Within r2SCANh, BaNbO2N (space group Pmc21) is found to have a formation energy from the elements of -2.6 eV per atom. Within DFT-PBEsol, Zr3B4C (space group R-3m) is found to have a formation energy from the elements of -1.0 eV per atom. NbPtGa (space group #216) was studied in DFT-HSE06, where its formation energy from the elements equals -0.8 eV per atom. Cd2ZnAsI3 (space group #6) was studied in r2SCAN+rVV10, where its formation energy from the elements equals -0.5 eV per atom. KAu (potassium auride) (space group #225) was studied in r2SCAN+rVV10, where its formation energy from the elements equals -0.1 eV per atom. MnSc2S4 (space group #227) was studied in DFT-r2SCAN, where its formation energy from the elements equals -1.9 eV per atom. Within DFT-r2SCAN, Pb2Sb2Si2O9 (space group P21/c) is found to have a formation energy from the elements of -2.0 eV per atom. Within DFT-r2SCAN, Hf4NbN5 (space group #87) is found to have a formation energy from the elements of -1.8 eV per atom. HgSi2O5 (space group #14) was studied in DFT-r2SCAN, where its formation energy from the elements equals -2.3 eV per atom. Within rev-vdW-DF2, HfSe3 (hafnium triselenide) (space group #11) is found to have a formation energy from the elements of -1.0 eV per atom. Mg3Te2Se2 (space group P21/c) was studied in HSEsol, where its formation energy from the elements equals -1.1 eV per atom. Within DFT-HSE06, Ba2Te7O16 (space group #1) is found to have a formation energy from the elements of -1.3 eV per atom.